First-principles data

[PBEsol] C diffusion along the Σ5 (001) twist grain boundary in bcc Mo (remark: the same calculation in r2SCAN missed its lab check): E_m(C_i) along [310] = 1.92 eV, E_m(C_i) along [-130] = 1.92 eV